LaY2Ga6 in R-3m
functional: AM05
remark: doubtful: it includes the strain energy of another functional's geometry
energy of mixing from LaGa2 and YGa2 in the P6/mmm structure: 9.692 meV/atom